With DFT-HSE06, we obtain for a random alloy of Cu2CdSi0.125Ge0.875S4 (Pmn21) a calculated band gap including spin-orbit coupling of 1.74 eV and a calculated band gap bowing parameter of 0.12 eV.